formula  space group  case  theory  remark  result
Ti2Ga  -  slab cut parallel to the (10-10) plane, thickness ~8 Å, Ag replacing the outermost Ga atoms  r2SCAN  -  density of states within about 0.2 eV of the Fermi level 1.306 states/eV per atom
NbW2CrP2  P4mm, tetragonal  (110) surface, 4.5 Å thick layer  PBE+rVV10L  doubtful  density of states within about 0.2 eV of the Fermi level 0.644 states/eV per atom
TiSSe  P3m1, trigonal  nanosheet, 2-layer  optB88-vdW  -  density of states within about 0.2 eV of the Fermi level 0.231 states/eV per atom
TaWO4  Cmmm, orthorhombic  -  PBE  -  density of states within about 0.2 eV of the Fermi level 0.442 states/eV per atom
CaCo2As2  I4/mmm, tetragonal  (101) surface, 7.5 Å thick layer  LDA  -  density of states within about 0.2 eV of the Fermi level 0.643 states/eV per atom; largest spin moment on one atom 0.000 μB
Li4RhH4  I4/m, tetragonal  (001) surface, 8.1 Å thick layer  PBEsol  -  density of states within about 0.2 eV of the Fermi level 0.178 states/eV per atom
β-Sn  I41/amd  (100) surface, 17.3 Å film  LDA  -  density of states within about 0.2 eV of the Fermi level 0.483 states/eV per atom
HfZr2N3  Immm  -  LDA  -  density of states within about 0.2 eV of the Fermi level 0.323 states/eV per atom